crystal  space group  functional  remark  enthalpy of mixing ΔH$_{mix}$ from the Pm end members Sc$_3$Ga$_2$Al$_3$N$_8$ and Sc$_3$B$_2$Al$_3$N$_8$ [meV/atom]
Sc$_3$GaBAl$_3$N$_8$  Pm  WC  doubtful: it includes the strain energy of another functional's geometry  38.08